Calculated properties

cesium copper zinc selenide CsCuZnSe2 (Cmme, orthorhombic), Se_Cu×, simulation box of 30 atoms by r2SCAN → total spin moment per cell 1 μ_B, largest on-site spin moment 0.213 μ_B
c-BAs, Pt_B, site fraction 1/27 by r2SCAN (remark: doubtful) → total spin moment per cell 0.184 μ_B, largest on-site spin moment 0.033 μ_B